| compound | theory | result |
|---|---|---|
| orthorhombic GeSe(001)/monoclinic LuNbO$_4$(010) interface | r2SCAN+rVV10 with HSE06 band edges | valence band lineup (GeSe measured from LuNbO$_4$) 3.42 eV; conduction band lineup (GeSe measured from LuNbO$_4$) -0.449 eV |
| P63/m Si3N4(11-20) on C2/m HgCdO2(010) | r2SCAN+rVV10 with HSE06 band edges | valence band lineup (Si$_3$N$_4$ measured from HgCdO$_2$) 0.832 eV; conduction band lineup (Si$_3$N$_4$ measured from HgCdO$_2$) 4.77 eV |
| tetragonal ZrO$_2$(001)/ferroelectric orthorhombic HfO$_2$(100) interface | r2SCAN+rVV10 with HSE06 band edges | valence band lineup (ZrO$_2$ measured from HfO$_2$) -0.219 eV; conduction band lineup (ZrO$_2$ measured from HfO$_2$) -0.567 eV |
| rock-salt NiO(100)/tetragonal InPS$_4$(100) interface | r2SCAN+rVV10 with HSE06 band edges | valence band lineup (NiO measured from InPS$_4$) 1.53 eV; conduction band lineup (NiO measured from InPS$_4$) 2.69 eV |